Calculated properties

* indium titanium fluoride (InTiF4) (space group Pnma): r2SCAN+U (remark: the magnetic order is undecided) largest atomic moment 0.71 μB, magnetisation 0.12 T, lead of parallel spins over the best other order 0.0 meV per magnetic atom